{"formula": "ZrMn4Al8", "sg": "I4/mmm", "case": "8 GPa", "xc": "PET-OMat-S (machine-learned potential)", "average volume per atom [Å³ per atom]": 13.5}
{"formula": "Mn2PI", "sg": "P-6m2", "xc": "PET-OMat-S (machine-learned potential)", "remark": "not the ground state", "average volume per atom [Å³ per atom]": 19.3}